1. reaction Co(cyclo[CCHCHCHCH])(Cp)* → Co(Cp)* + cyclo[CCHCHCHCH]* on Co/Si-terminated CoSi(100): harmonic transition-state theory on RPBE//rev-vdW-DF2 (remark: an adsorbate's ring lies on the surface, and has nearly left its metal) decadic logarithm of the forward rate coefficient in s⁻¹ at 200 °C 8.5, decadic logarithm of the forward rate coefficient in s⁻¹ at 300 °C 9.3, decadic logarithm of the forward rate coefficient in s⁻¹ at 400 °C 9.9
2. gaseous Pd(MeCp)(allyl), name: (allyl)(methylcyclopentadienyl)palladium: G0W0@ωB97X-D3(BJ)//ωB97X-D3(BJ) (remark: not checked against measurements) binding energy of the occupied level numbered 7 from the HOMO, degenerate sets counted once 10.8 eV, binding energy of the occupied level numbered 8 from the HOMO, degenerate sets counted once 11.2 eV, binding energy of the occupied level numbered 9 from the HOMO, degenerate sets counted once 12.2 eV, binding energy of the occupied level numbered 10 from the HOMO, degenerate sets counted once 12.5 eV, binding energy of the occupied level numbered 11 from the HOMO, degenerate sets counted once 12.8 eV, binding energy of the occupied level numbered 12 from the HOMO, degenerate sets counted once 13.0 eV
3. a single Zr adatom on monolayer h-BN: rev-vdW-DF2 (remark: the same calculation in r2SCAN+rVV10 missed its lab check on metal adatoms; a closer site of lower spin may have been missed) atomic adsorption energy with respect to the isolated atom (negative means binding) -1.110 eV
4. gaseous FeCpEt(CO)2⁻, doublet, anion of: dicarbonyl(cyclopentadienyl)(ethyl)iron: ωB97X-D3(BJ) vibrational zero-point energy 4.448 eV
5. w-aluminum nitride, substitutional Cd on the Al site (Cd(Al)), charge +1, spin 1, about C1 symmetry, nucleus: Al with 4 N at 1.87 to 1.89 Å, 1.89 Å from the atom with the most spin, the lower in isotropic coupling's size of 2 such: HSE ²⁷Al quadrupolar coupling constant -3.64 MHz, asymmetry parameter η 0.83, Voronoi spin population of the atom -0.004 electrons, PAW-sphere s spin population of the atom -0.002 electrons, atomic p spin population ρ_p (PAW sphere) -0.004 electrons, d contribution to the site's PAW-sphere spin magnetisation 0.003 electrons
6. NbAs (niobium arsenide) in #109, freestanding 0.68 nm thick membrane with (112) surface orientation, made, 6 atomic layers thick, inequivalent surfaces, Nb-terminated top covered by an ordered hydrogen overlayer at 3.2 atoms nm⁻²: RPBE on rescaled r2SCAN geometries (remark: this method missed its lab check on elements' work functions) mean work function φ (upper and lower surfaces) 4.14 eV
7. bare (111)-oriented iridium surface, Si atom (in a molecule with no bond to the surface; bonded to 3 H and N) of intact adsorbed SiH3(NiPr2), adsorbate coverage of 0.98 per nm²: PBEsol ΔSCF on r2SCAN+rVV10 geometries (remark: its lab check passed, but had no case like this; at best metastable, as a reacted form is lower; the hole is probably overscreened in this small cell) Si 2p3/2 BE (vs. E_F, one-point calibration to experiment) 100.47 eV
8. scission of surface-bound SiFN(CH3)2 into surface-bound N(CH3)2 and SiF on the Co/Si termination of CoSi2(110): rev-vdW-DF2 (remark: not checked against measurements; the surface itself rearranges) energy of reaction with all species adsorbed separately -0.59 eV